Computed values

1. Ti8C3P2N3 [P-3m1]: r²SCAN elastic constant C11 421 GPa, elastic constant C12 123 GPa, elastic constant C13 145 GPa, elastic constant C33 449 GPa, elastic constant C44 194 GPa, elastic constant C14 -2.0 GPa